DFT results

MS1 gives RuBaO₄ (space group I4₁/a) (remark: not the ground state) a harmonic mean of the directional hole effective masses of 3.457 m₀ and a largest single-site spin moment (m_max) of 1.068 μB. DFT-r2SCAN gives ordered Ba₀.₂₅Ca₀.₇₅S (space group Cmmm) (Imma ordering) a relative energy E_rel (reference: Cmmm ordering) of -0.005 meV atom⁻¹. DFT-r2SCAN predicts that IrFe₃Sc₂ (space group R-3m) (up-up-down spin configuration) has a density of states within about 0.2 eV of the Fermi energy of 0.738 states/eV per atom, a spin polarization around the Fermi energy of -20.67 % and a largest single-site spin moment (m_max) of 2.592 μB. WC gives LaBaNaBr₆ (space group P3) a calculated direct band gap of 3.405 eV. HSE06+D3 gives C₄H₂₀Cl₆Ir₂O₆ (space group P-1) (uniaxial [100] strain of -3%) a calculated direct band gap of 3.765 eV, an E(ε) − E(0) of 1.017 meV atom⁻¹ and a uniaxial tensile stress (negative in compression) of -0.824 GPa. r2SCAN+rVV10 gives YCuZnAl2 (space group I4mm) (remark: doubtful: it includes the strain energy of another functional's geometry) a formation energy per atom of -0.48 eV per atom. DFT-HSE06 gives Ru2SiGe (space group P21) a formation energy per atom of -0.65 eV per atom. r2SCAN+D3(BJ) predicts that C₁₀H₇N₃ (space group P-1) has a formation energy per atom of -0.03 eV per atom. DFT-r2SCAN gives ordered K₂Na₀.₂₅Li₀.₇₅As (space group Imm2) a harmonic mean of the directional hole effective masses of 0.875 m₀. rSCAN predicts that LiBSe₂ (space group I-42d) (uniaxial [001] strain of -0.5%) has a V/N of 17.7 Å³/atom. DFT-PBEsol predicts that RuTi₂ (space group P-3m1) has a V/N of 14.7 Å³/atom. DFT-PBEsol predicts that Nb4MoGe3 (space group I4/mcm) has an elastic constant C33 of 357.1 GPa, an elastic constant C44 of 90.00 GPa, a ν (Hill average) of 0.275, a polycrystalline longitudinal sound velocity of 6.265 km s⁻¹, a transverse elastic wave velocity in the polycrystal of 3.491 km s⁻¹ and a ΘD (elastic) of 459.5 K. DFT-r2SCAN gives CrS (chromium monosulfide) (space group P6₃/mmc) (remark: not the ground state) an incompressibility of 85 GPa. SevenNet-0 (machine-learned potential) predicts that Al₄Pt₂Ni (space group C2/m) has a V/N of 15.3 Å³/atom. MVS gives Mn2GeCl6 (space group C2/m) a harmonic mean of the directional hole effective masses of 1.697 m₀ and a largest single-site spin moment (m_max) of 4.551 μB. DFT (LDA) gives Ni5FeCo4 (space group P4/mmm) a density of states within about 0.2 eV of the Fermi energy of 1.490 states/eV per atom, a spin polarization around the Fermi energy of -78.02 % and a largest single-site spin moment (m_max) of 2.721 μB. DFT-PBEsol gives PtCoZr₂Si₂ (space group C2/m) a softest optical mode frequency at q = 0 (negative if unstable) of 116.7 cm⁻¹. DFT-HSE06 predicts that BeRbAs (space group P6₃/mmc) has a calculated energy band gap of 1.46 eV. DFT-r2SCAN predicts that SnNiAu₃Pt₃ (space group Amm2) (constrained to the Pd₃Pt₃NiSn lattice) has a magnetization M of 0.09 Bohr magnetons per atom. PET-OMat-S (machine-learned potential) predicts that HgSnS₂ (space group P-3m1) (remark: doubtful: it relaxed to a cell whose proportions differ from the given one's by over 8%) has a formation energy per atom of -0.28 eV per atom. r2SCAN+D3(BJ) gives ordered Sn₀.₇₅Si₀.₂₅SSe (space group P2/m) a V/N of 23.7 Å³/atom. AM05+U gives ZnKRbSe (space group F-43m) (constrained to the RbKZnTe lattice) a ν (Hill average) of 0.304, a polycrystalline longitudinal sound velocity of 2.056 km s⁻¹, a transverse elastic wave velocity in the polycrystal of 1.091 km s⁻¹ and a ΘD (elastic) of 108.7 K. DFT-PBEsol gives Mg3Zn2Te5 (space group Cm) an average Mg-site bond length (4 nearest neighbors) of 2.779 Å. DFT-r2SCAN gives InNiPtMg (space group F-43m) (P = 2 GPa) a V/N of 15.4 Å³/atom. PET-OMat-S (machine-learned potential) predicts that WZrRuN₂ (space group R3m) has an elastic constant C11 of 331.8 GPa, an elastic constant C12 of 221.0 GPa, an elastic constant C13 of 190.8 GPa, an elastic constant C33 of 381.6 GPa and an elastic constant C44 of 4.00 GPa. rVV10 gives C₁₀H₇Bi₃ (space group P-1) (constrained to the C₁₀H₇Sb₃ lattice) a calculated energy band gap of 0.46 eV. MACE-MPA-0 (machine-learned potential) gives PbPdTi (space group F-43m) a formation energy per atom of -0.26 eV per atom. DFT-r2SCAN gives CuCo₂Ca₂O₅ (space group Amm2) a formation energy per atom of -1.83 eV per atom. DFT-HSE06 gives B1 cadmium telluride (+1.5% (110) biaxial strain, out-of-plane dimension fixed) a calculated energy band gap of 0.00 eV. In the lab, unstrained CdTe (phase not stated) shows a band gap of 1.44 eV (298 K, one of two phases listed, phase not identified). DFT-PBEsol predicts that Ir₂As₅O₁₂ (space group C2/m) has an average first-shell bond length around the As site of 2.345 Å. SG4 gives Y3Ru2Au (space group P4/mmm) a V/N of 20.0 Å³/atom. DFT-HSE06 predicts that AgRbBr₃ (space group I4/m) (uniaxial [100] strain of +1%) has a calculated energy band gap of 0.00 eV.